Simulation summary

1. H–Cl pair (neutral atoms, isolated), stationary H atom bombarded by Cl at the stated lab energy, classical treatment, repulsive wall only, lowest state found: scalar-relativistic r²SCAN (remark: not checked against measurements) nuclear stopping cross section (at 3617 eV) 142 eV Å², nuclear stopping cross section (at 10851 eV) 174 eV Å², nuclear stopping cross section (at 36169 eV) 162 eV Å², nuclear stopping cross section (at 108506 eV) 126 eV Å²